Simulation summary

Calculations on LiPd2Sb in Fm-3m with PBEsol yield a calculated band gap Eg of 0.0 eV.